DFT results

With rev-vdW-DF2, we obtain for the reaction SiHCl3* → SiCl3* + H* on Si-terminated NbSi2(10-12) precovered with 3.9 CH3O per nm² (1.53 nm² cell) (remark: the saddle is mainly another motion than the bond's breaking) a transition-state Si–H bond length for the bond being broken of 1.53 angstrom, a transition-state imaginary-mode wavenumber with immobile slab atoms, sign dropped of 96 1/cm, a total net Bader charge of the adsorbed species in the TS geometry of -0.21 e and a ZPE correction to Ea,fwd of -0.04 eV. Calculations on SiHBr2(ads) → SiBr2(ads) + H(ads) on the W(110) surface with rev-vdW-DF2 (remark: a reactant or product has no intact minimum; further bonds break past the saddle) yield a transition-state Si–H bond length for the bond being broken of 2.15 angstrom, a transition-state imaginary-mode wavenumber with immobile slab atoms, sign dropped of 626 1/cm, a total net Bader charge of the adsorbed species in the TS geometry of -0.65 e and a ZPE correction to Ea,fwd of -0.07 eV. Calculations on the surface reaction cyclo[CH(SiH3)CHCHCHCH](ads) → cyclo[CH(SiH2)CHCHCHCH](ads) + H(ads) on Ti5Si3(0001) with mixed Si/Ti termination with rev-vdW-DF2 (remark: the program warned about an electronic state; it probably has a faster way to split) yield a transition-state Si–H bond length for the bond being broken of 1.91 angstrom, a transition-state imaginary-mode wavenumber with immobile slab atoms, sign dropped of 209 1/cm and a ZPE correction to Ea,fwd of -0.06 eV. Calculations on the reaction SiH4* → SiH3* + H* on Si-terminated Mo3Si(110) precovered with 17.7 O per nm² (1.35 nm² cell) with rev-vdW-DF2 (remark: the layer has a lower arrangement that the search missed; the surface itself rearranges; the layer rearranges into a lower form than its reference; may include a further rebuilding of the surface; a reactant or product has no intact minimum) yield a transition-state Si–H bond length for the bond being broken of 2.08 angstrom, a transition-state imaginary-mode wavenumber with immobile slab atoms, sign dropped of 959 1/cm and a total net Bader charge of the adsorbed species in the TS geometry of 0.05 e. With rev-vdW-DF2, we obtain for the dissociation of Si3H8* into SiH3SiH2SiH2* and H* on the Si-terminated (112) surface of tetragonal WSi2 precovered with 9.6 Si/nm² (1.24 nm² cell) a transition-state Si–H bond length for the bond being broken of 1.68 angstrom, a transition-state imaginary-mode wavenumber with immobile slab atoms, sign dropped of 176 1/cm, a total net Bader charge of the adsorbed species in the TS geometry of -0.24 e and a ZPE correction to Ea,fwd of -0.06 eV. With rev-vdW-DF2, we obtain for the reaction Si3H8* + I* → SiH3SiH2SiH2* + HI* on Si-terminated tetragonal MoSi2(112) precovered with 5.6 I per nm² (1.24 nm² cell) (remark: the barrier may be far too high, as the path may not begin at the reactant's lowest pose; the surface itself rearranges; the layer rearranges into a higher form than its reference, and a lower one may exist; the search may have missed a lower arrangement of the layer) a transition-state Si–H bond length for the bond being broken of 1.76 angstrom, a H–I distance in the transition state, forming bond of 1.98 angstrom, a transition-state imaginary-mode wavenumber with immobile slab atoms, sign dropped of 398 1/cm, a total net Bader charge of the adsorbed species in the TS geometry of -0.19 e and a ZPE correction to Ea,fwd of -0.11 eV. With rev-vdW-DF2, we obtain for Si3H8* → SiH3SiHSiH3* + H* on the Ni-terminated (100) surface of δ-Ni2Si (b < a < c setting) with 2.9 CH2CHCH2/nm² preadsorbed (1.05 nm² cell) (remark: the layer rearranges into a higher form than its reference, and a lower one may exist) a transition-state Si–H bond length for the bond being broken of 2.14 angstrom, a transition-state imaginary-mode wavenumber with immobile slab atoms, sign dropped of 261 1/cm, a total net Bader charge of the adsorbed species in the TS geometry of 0.04 e and a ZPE correction to Ea,fwd of -0.05 eV. With rev-vdW-DF2, we obtain for the elementary step SiH3CH3* → SiH2CH3* + H* on the Ni/Si-terminated NiSi(111) surface precovered by 1.9 acac nm⁻² (1.54 nm² cell, acac: acetylacetonate) a transition-state Si–H bond length for the bond being broken of 1.67 angstrom, a transition-state imaginary-mode wavenumber with immobile slab atoms, sign dropped of 256 1/cm, a total net Bader charge of the adsorbed species in the TS geometry of -0.16 e and a ZPE correction to Ea,fwd of -0.07 eV.